DFT results

formula; system; method; remark; result
oxygen vacancy with incorporated sulfur near the interface of amorphous SiO2 on amorphous InGaZnO4, model 2; 1.2 Å into the amorphous InGaZnO4 from interface 1; HSE06; "one site in one model; not checked against measurements"; Eb(S) at constant q = +1 (vs. free S atom, Eb > 0 means bound) 3.52 eV
an O vacancy with added S near the interface of amorphous Al2O3 on amorphous InGaZnO4; 0.7 Å into the amorphous InGaZnO4 from interface 2; HISS; "one site in one model; not checked against measurements"; "Eb(S) at constant q = +1 (vs. free S atom, Eb > 0 means bound) 3.73 eV; Eb(S) at constant q = 0 (vs. free S atom, Eb > 0 means bound) 4.76 eV"